Simulation summary

hybrid DFT (HSE06) predicts that CaScCuS3 (Cmcm, orthorhombic) has a calculated maximum gap around the Fermi energy of 1.918 eV and a calculated E_LUMO − E_HOMO of 1.918 eV. MACE-MPA-0 (machine-learned potential) gives RhZn2Al6 (P-62m) a bulk modulus B0 of 87 GPa. DFT (PBEsol) gives a neutral Sn antisite on the Au site (SnAu) (next to 1 Ag, 6 In and 1 Sn) in AgIn6Au5Sn3 (P1, triclinic) (30-atom cell, from the pure elements) an energy of formation of 1.0 eV. hybrid DFT (HSE06) gives a (10-10)-oriented Sc3Cu3SiGe2 surface (P-62m, hexagonal) (22.2 Å film) a calculated electronic band gap of 0.0 eV. DFT (PBEsol) gives the (100) surface of Mn3Fe (I4/mmm) (7.0 Å film) (remark: doubtful: the cells may differ in a second way, such as a distortion that only some of them made, so their differences needn't come from the stated change) a work function Φ of 4.1 eV. PET-MAD-S 1.6+D3(BJ) (machine-learned potential) predicts that Cd2Ge2PAs3 (C2, monoclinic) has a ΘD (elastic) of 271.8 K. HISS predicts that a (110)-oriented Ag3CuAl3 surface (I4mm, tetragonal) (10.5 Å film) (remark: doubtful: it includes the strain energy of another functional's geometry) has a surface formation energy of 1.0 J/m². DFT (PBEsol) predicts that a (010)-oriented HfTiSi surface (Pnma, orthorhombic) (3.6 Å film) has a surface formation energy of 2.4 J/m². r2SCAN+SOC predicts that a (11-20)-oriented HfTaB4 surface (P6/mmm, hexagonal) (4.7 Å film) has a work function Φ of 4.7 eV. MACE-MPA-0 (machine-learned potential) predicts that Cu substituting for Ge (site 2 of 2) in Co2GeSi (R3) (1 in 8) has a substitution energy E_sub of 0.5 eV. DFT (r2SCAN) gives In substituting for Mg (InMg) (next to 8 Pt and 4 Zn) in Mg3Pt4Zn (C2/m, monoclinic) (1 in 12) (remark: doubtful) an electronic DOS in a window of about ±0.4 eV centered on the Fermi energy of 0.238 states/eV per atom. v2-sregTM predicts that a (0001)-oriented MgAg4Al2 surface (R-3m, rhombohedral) (13.9 Å film) has an electronic DOS in a window of about ±0.2 eV centered on the Fermi energy of 0.277 states/eV per atom. r2SCAN+D4 gives a neutral N monovacancy (VN) (site 4 of 5) in Ga4Al2N5P (Cm, monoclinic) (36-atom cell) a calculated maximum gap around the Fermi energy of 0.411 eV and a calculated E_LUMO − E_HOMO of 0.000 eV. r2SCAN+D3(BJ) predicts that a sheet of Sb4S2SeTe3 (Cm) (1 layer) has a calculated min. direct gap of 1.174 eV. HSEsol gives a neutral Mn vacancy in Nb2Mn3Ge (R-3m) (24-atom cell) (remark: doubtful) a net spin magnetic moment per cell of 31.79 μB. As measured, SnO2 (rutile, P42/mnm) has an electron affinity of 4.5 eV (approximate, from conduction band minimum versus vacuum). vdW-DF-cx gives a (110)-oriented alpha-PbO2-type SnO2 surface (Pbcn, orthorhombic) (11.0 Å film) an EA of 6.0 eV. SevenNet-0 (machine-learned potential) gives TiRuRhIn (F-43m, cubic) an E_f of -0.6 eV per atom. HISS predicts that a (010)-oriented film of Pt5In (about 8 Å thick ({110} on the underlying cubic axes), with Pd for the outermost Pt) has a work function Φ of 4.8 eV. SG4 gives La2ZnGa2 (C2/m, monoclinic) an electronic DOS in a window of about ±0.4 eV centered on the Fermi energy of 0.758 states/eV per atom. DFT (r2SCAN) gives Ba3Sr3S2Te2Se2 (P2/m, monoclinic) a speed of sound (shear waves, polycrystal) of 2.301 km s⁻¹ and a ΘD (elastic) of 232.0 K. HISS predicts that a (11-20)-oriented NaScS2 surface (R-3m, rhombohedral) (5.6 Å film) has an E_vac − E_VBM of 5.6 eV. DFT (PBEsol) predicts that Nb substituting for Zr (NbZr) in Zr2Co3Si4 (P2_1/c, monoclinic) (1 in 8) has a substitution energy E_sub of 0.7 eV. PET-MAD-S 1.6 (machine-learned potential) predicts that a (001)-oriented Hf5Ru6Sn surface (Immm, orthorhombic) (20.4 Å film) has a surface formation energy of 2.8 J/m². r2SCAN+SOC predicts that a neutral Se vacancy in KAuCdSe2 (P-1) (30-atom cell, from the pure elements) (remark: doubtful: it includes the strain energy of another functional's geometry) has an energy of formation of 2.1 eV. DFT (r2SCAN) predicts that a neutral Al monovacancy (VAl) (site 3 of 6) in ScInAl6N8 (P3m1, trigonal) (48-atom cell, from the pure elements) has an energy of formation of 9.2 eV. optB88-vdW gives Ba substituting for Ti (BaTi) in gamma-TiAl (1 in 16) (remark: doubtful: it includes the strain energy of another functional's geometry) a substitution energy E_sub of 4.2 eV. hybrid DFT (HSE06) predicts that a (0001)-oriented Sr3CoC3N3 surface (P6_3/m, hexagonal) (8.0 Å film) has an average nearest-neighbor distance ⟨dNN⟩ of 1.686 Å, a distance between the top and bottom atomic planes of the slab of 5.515 Å and a minimum interatomic distance of 1.233 Å. hybrid DFT (HSE06) gives Y6Rh5Pd (Cmmm, orthorhombic) (remark: doubtful: it includes the strain energy of another functional's geometry) an E_f of -1.0 eV per atom. DFT (r2SCAN) gives a (010)-oriented film of GaAl2N3 (about 14 Å thick ({110} on the underlying cubic axes), with Sc for the outermost Al) an EA of 1.8 eV. DFT (r2SCAN) predicts that the (110) surface of ScTi4Ir5 (P4/mmm) (8.3 Å film) has a surface formation energy of 2.2 J/m². hybrid DFT (HSE06) predicts that V4MoWNi2 (Cmmm, orthorhombic) has an electronic DOS in a window of about ±0.4 eV centered on the Fermi energy of 0.864 states/eV per atom and an excess enthalpy over a mechanical mixture of P4/mmm V2MoNi and P4/mmm V2WNi of 1.727 meV atom⁻¹. hybrid DFT (HSE06) gives TlPbBr3 (Cmcm) a volume per atom of 36 Å³/atom.